Compound  Symmetry  Theory  ZrMnFeP<sub>2</sub>–HfMnFeP<sub>2</sub> mixing energy (I-4m2 endmembers as reference) [meV/atom]
HfZrMn<sub>2</sub>Fe<sub>2</sub>P<sub>4</sub>  C222  RPA@r2SCAN  3.805